Simulation summary

| crystal | space group | method | remark | ΔE_mix vs. Fm-3m YPo and Fm-3m YTe [meV atom⁻¹] |
|---|---|---|---|---|
| Y2PoTe | P4/mmm | RPA@r2SCAN | - | 28.92 |
| Y4Po3Te | Pm-3m | r2SCAN+SOC | doubtful: the cell and its end members may not have kept one structure | 7.577 |